{"compound": "Si0.5Ge0.5(100)-(2×1), with one H on each dimer atom", "system": "etch step (*GeH)(*Si)2Si(OH) + H2O(g) + H2O(g) → (*GeH)(*Si)Si(OH)2 + *SiH + H2O(g) (H2O breaking the Si-Si back bond, with a second H2O as the proton's relay), at the Si that starts bonded to O at 1.66, Si at 2.35, Si at 2.36 and Ge at 2.47 Å, whose 2.36 Å bond breaks, 1.22 nm² cell", "method": "r2SCAN+rVV10", "remark": "not checked against measurements; one random arrangement of the alloy", "E(slab with both reactants co-adsorbed) − E(slab) − ΣE(isolated molecules) [eV]": -1.00, "reaction energy ΔE_r (free reactants → free products) [eV]": -0.50, "ΔE_rxn from isolated reactants to adsorbed products (before desorption) [eV]": -0.92, "desorption energy of the gas-phase product [eV]": 0.42}
{"compound": "bare tetragonal W2N(001), of the β-Mo2N type", "system": "etch step *NH + HCl(g) → Cl (on 2 W) + *NH-H (HCl splitting its H-Cl bond; once the site has reacted with 1 HCl), 1.46 nm² cell", "method": "rev-vdW-DF2//r2SCAN+rVV10", "remark": "not checked against measurements; a barrierless path may exist; a higher saddle may lie on the way; a lower path may exist; its electronic state is in doubt; the product is barely a minimum; the reference surface relaxed to a lower form; the saddle covers only a later part of the step; the saddle covers only part of the step; the surface is metastable, as it has a lower form", "activation energy of the reverse reaction [eV]": -0.01}
{"compound": "O vacancy near the interface of an amorphous Al₂O₃ layer on a WSe₂ monolayer", "system": "2.1 Å into the amorphous Al2O3 from interface 2, at a site bonded to 3 Al", "method": "HSE06+D3(BJ)", "remark": "one site in one model; a metastable level; not converged with the cell's size; a lower structure may be missing; this method missed its lab check; includes rebonding", "ε_vert(+2 → +1) − E_VBM(monolayer WSe₂) [eV]": 1.90, "Franck-Condon relaxation energy in charge state +1 after the vertical transition from +2 [eV]": 1.26, "configuration coordinate displacement ΔQ for the +2/+1 transition [amu^½ Å]": 9.2}
{"compound": "amorphous Si₂N₂O surface bearing 1.7 NH₂ groups, 3.4 OH groups and 3.4 NH groups per square nanometer", "system": "etch step (*NH)2(*O)Si(OH) + HF(g) + H2O(g) → (*NH)2SiF(OH) + *OH + H2O(g) (HF breaking the Si-O back bond, with H2O as the proton's relay), at the Si that starts bonded to O at 1.62, O at 1.66, N at 1.70 and N at 1.73 Å, whose 1.66 Å bond breaks, 1.18 nm² cell", "method": "r2SCAN+rVV10", "remark": "one patch of a glass that a learned potential made; one site of one small amorphous model; the surface is metastable, as it has a lower form", "ZPE correction to E_a (adsorbed state → TS) [eV]": 0.00, "zero-point vibrational energy (ZPVE) contribution to the transition state energy relative to isolated reactants [eV]": 0.13, "change in zero-point energy on co-adsorption of the two molecules before they react [eV]": 0.13}
{"compound": "boron nitride", "space_group": "F-43m", "system": "substitutional Mg impurity at the B site, charge +1, spin 1, about C3v symmetry, nucleus: B with 4 N at 1.55 to 1.57 Å, 2.76 Å from the atom with the most spin, mean of 6 alike", "method": "HSE", "remark": "probably depends on the cell's size", "¹¹B quadrupolar coupling constant C_Q [MHz]": -0.12, "spin-up minus spin-down electron count in the atom's Voronoi cell [electrons]": -0.003, "s contribution to the site's PAW-sphere spin magnetisation [electrons]": -0.001, "spin-up minus spin-down p occupation in the atom's PAW sphere [electrons]": -0.002}
{"compound": "dissociation of adsorbed Al(CH₃)₂Cl into adsorbed Al(CH₃)Cl and CH₃ on the Al/Co-terminated CoAl(110) surface bearing 3.3 PF₃ per nm²", "system": "0.91 nm² cell", "method": "optB88-vdW//rev-vdW-DF2", "remark": "the same calculation in rev-vdW-DF2 missed its lab check on clean surfaces' barriers; an adsorbate has partly split", "barrier height from the adsorbed reactant to the transition state [eV]": 0.17}
{"compound": "α-aluminum oxide", "system": "C-Ga pair (C_O–Ga_Al), charge +2", "method": "r²SCAN", "Q_O (Bader, single atom at r = 2.6 Å from the defect centre) [e]": -1.61, "Q_O (Bader, single atom at r = 2.7 Å from the defect centre) [e]": -1.67, "Q_Al (Bader, single atom at r = 3.2 Å from the defect centre) [e]": 2.52, "average Bader charge of 2 O atoms 3.2 Å from the defect center [e]": -1.69, "Q_O (Bader, single atom at r = 3.3 Å from the defect centre) [e]": -1.60, "Q_O (Bader, single atom at r = 4.1 Å from the defect centre) [e]": -1.68}
{"compound": "protonolysis reaction Ti(OH)₂Br₂(g) + H₂O(g) → Ti(OH)₃Br(g) + HBr(g)", "method": "PBE0-D3(BJ)//ωB97X-D3(BJ)", "remark": "the same calculation in ωB97M-V missed its lab check on activation energies; the saddle lies below the separated products", "activation enthalpy at 298 K relative to the separated reactants on the singlet surface [kJ/mol]": 15.7}
{"compound": "Al₇BN₈", "space_group": "Cm", "system": "substitutional Gd impurity at the Al site, an ordered alloy, on the 4b site with 4 N neighbours at a mean 1.90 Å", "method": "r²SCAN", "N_unpaired (excluding 4f, q = +2)": 0.0, "N_unpaired (excluding 4f, q = 0)": 0.0, "N_unpaired (excluding 4f, q = -1)": 1, "N_unpaired (excluding 4f, q = -2)": 0.0}
{"compound": "α-cristobalite SiO₂(101) slab bearing 4.9 single silanols (≡Si-OH) per square nanometer of surface", "system": "band of the Si-O stretch of OH bonded to Si (mixed with the motion of the slab's own bonds; the higher in wavenumber of 2 such; 3 modes per cell) at the reacting site before the step O-Hf(C5H5)2Cl* + H2O → O-Hf(C5H5)2(OH)* + HCl (earlier: HfCp2Cl2 binds at O-H and loses Cl as HCl), 1.6 nm² cell", "method": "rev-vdW-DF2", "remark": "such values missed their lab check in r2SCAN+rVV10", "intensity-weighted harmonic frequency ΣI_iω_i/ΣI_i [cm^-1]": 929}
{"compound": "titanium nitride", "space_group": "Fm-3m", "system": "(111) facet, 17.1 Å slab, with a stepped cut in a cell of 5.98 × 5.98 Å at 60°, on one of the slab's two faces, for the N atom 0.90 Å below the outermost atom", "method": "r²SCAN", "remark": "r2SCAN probably overstates the clean faces' magnetism", "net Bader charge, the lower of its 2 different values [e]": -1.60, "QTAIM charge (higher of the 2 different values it takes) [e]": -1.59, "nearest-neighbor N–Ti distance (smaller of 2 distinct values) [Å]": 1.859, "d_min(N–Ti), higher of 2 distinct values [Å]": 1.861}
{"compound": "EtOH adsorbed on AlN(0001), with OH on three in four of the top Al atoms and H2O on the rest", "system": "coverage 1.00 per nm², intact", "method": "RPBE-D3//r2SCAN+rVV10", "remark": "not checked against measurements; the slab has an unscreened polarization field; the surface is metastable, as it has a lower form", "adsorption energy E_ads (negative = exothermic) [eV]": -0.63}
{"compound": "amorphous In-Ga-Zn oxide (In:Ga:Zn = 3:1:1)", "system": "Zn atom (with a share of the trapped electrons; neighbours O at 1.98 and 1.99 Å; nearest metal In at 2.55 Å; 5.41 Å from the defect) at interstitial H (charge -1; as a hydroxyl; nearest metals Ga at 2.5 Å, In at 2.7 Å, Ga at 2.7 Å, In at 2.9 Å and Ga at 3.1 Å)", "method": "r²SCAN", "remark": "not checked against measurements; a learned potential made the glass; it may ionize in a larger cell; metals trap two of the electrons, and in HSE06 such forms are almost never as stable as charge +1; includes a lasting rearrangement of the glass; without the cell's charged background, about 0.2 eV higher per unit of positive charge; with the core hole its sign may differ", "Zn 1s XPS binding energy shift (initial-state approximation) referenced to the mean of all Zn sites in the defect-free film [eV]": 1.10, "initial-state ΔBE(Zn 1s) vs. the same atom without the defect [eV]": 0.46}
{"compound": "Pd2Si", "space_group": "P-62m", "system": "B migration by the interstitial mechanism, in the fastest direction, nearly isotropic", "method": "r2SCAN+rVV10 + harmonic transition-state theory on rescaled r2SCAN geometries and vibrations", "remark": "not checked against measurements", "base-10 logarithm of the diffusivity D (m²/s) at 100 °C": -24.1, "base-10 logarithm of the diffusivity D (m²/s) at 400 °C": -16.2, "base-10 logarithm of the diffusivity D (m²/s) at 800 °C": -12.6, "diffusion E_a (local Arrhenius slope, 400 °C) [eV]": 1.30, "log10 of the diffusion pre-exponential factor D_0 (m²/s) at 400 °C": -6.4}
{"compound": "unpassivated Pt(111) surface", "system": "reaction WCl4* → WCl3* + Cl* (further dissociation; following WCl5 → WCl4* + Cl*; the grafted W is bonded to three Pt of the surface), 1.07 nm² cell", "method": "r2SCAN+rVV10", "remark": "its electronic state is in doubt", "TS bond length of the W–Cl bond that is cleaved [Å]": 3.43, "lower bound on the TS imaginary frequency [cm^-1]": 51}
{"compound": "amorphous SiO2 on amorphous InGaZnO4", "system": "O vacancy with added S (charge +6; 2.8 Å into the amorphous InGaZnO4 from the interface; nearest its centre are S at 0.0 Å, O at 1.5 Å and O at 1.5 Å) in a stack", "method": "PBEsol on HSE06 geometries", "remark": "atoms' shifts narrowly missed their lab check; one small model of the interface; includes a wider rearrangement of the stack; an unsure alignment; atoms move off their sites; the passivant doesn't stay bonded at the defect", "initial-state O 1s XPS shift produced by the defect at a single atomic site 3.9 Å from its center [eV]": 0.02, "initial-state In 3d XPS shift produced by the defect at a single atomic site 3.9 Å from its center [eV]": 0.78, "initial-state O 1s XPS shift produced by the defect at a single atomic site 4.0 Å from its center [eV]": 0.45, "initial-state O 1s XPS shift produced by the defect at a single atomic site 4.1 Å from its center [eV]": 0.48}